Within HSE06, Na3Mg2MoO6 (C2/m, #12) is found to have a computed minimum direct band gap of 2.02 eV. Within HSE06, CsGa3(SeO3)2F6 (P63mc, #186) is found to have a computed minimum direct band gap of 7.02 eV and a computed band-gap energy (incl. SOC) of 6.95 eV.